monoclinic Na3RuO4 in C2/m; HSE06 hybrid DFT; calculated Eg^dir: 2.65 eV
CsRbPdBr4 in Pmmm; r2SCAN+rVV10; calculated Eg^dir: 1.55 eV
Ag2MgAsS4 in I-4; HSE06 hybrid DFT; calculated Eg^dir: 1.15 eV
monoclinic HfSnS4 in P2/m; HSE06 hybrid DFT; calculated Eg^dir: 1.63 eV; calculated band gap including spin-orbit coupling: 0.82 eV; calculated direct band gap with SOC: 1.61 eV
orthorhombic C3H8MgN2O6 in P2_12_12_1; HSE06 hybrid DFT; calculated Eg^dir: 6.85 eV; calculated band gap including spin-orbit coupling: 6.82 eV
monoclinic K2Th2PuTe6 in C2/m; HSE06 hybrid DFT; calculated Eg^dir: 0.42 eV
rhombohedral Na6Nb8O15(PO4)5 in R32; r2SCAN meta-GGA; calculated Eg^dir: 0.11 eV
rhombohedral Na3Ga(SO4)3 in R-3; r2SCAN meta-GGA; calculated Eg^dir: 5.79 eV